DFT results

near-interfacial O_i defect in an a-HfO2/a-In3GaZn2O8 stack, 1.8 Å into the amorphous In3GaZn2O8 from interface 1, bonded to 1 Hf + 1 In + 1 O at charge +2, bonded to 2 Hf + 1 Zn at charge -2 by hybrid DFT (HSE06) (remark: one site in one model; a metastable level; its depth differs with its charge; this method missed its lab check) -> -1/-2 trap level above the valence band edge of amorphous In3GaZn2O8 1.23 eV, depth of the (-1/-2) defect level below the conduction band edge of amorphous In3GaZn2O8 1.03 eV, -1/-2 trap level above the valence band edge of amorphous HfO2 1.57 eV, depth of the (-1/-2) defect level below the conduction band edge of amorphous HfO2 3.98 eV
V_O defect in the interface region of a-Al2O3 on a-In3GaZn2O8, 5.2 Å deep in the a-In3GaZn2O8 layer measured from interface 2, bonded to 2 In and 2 Zn by hybrid DFT (HSE06) (remark: one site in one model; one charge is only metastable; the glass itself may hold the carrier; a lower structure may be missing; this method missed its lab check) -> +2/+1 trap level above the valence band edge of amorphous In3GaZn2O8 2.91 eV, depth of the (+2/+1) defect level below the conduction band edge of amorphous In3GaZn2O8 -0.65 eV, +2/+1 trap level above the valence band edge of amorphous Al2O3 3.39 eV, depth of the (+2/+1) defect level below the conduction band edge of amorphous Al2O3 2.05 eV, +2/0 trap level above the valence band edge of amorphous In3GaZn2O8 2.37 eV, depth of the (+2/0) defect level below the conduction band edge of amorphous In3GaZn2O8 -0.11 eV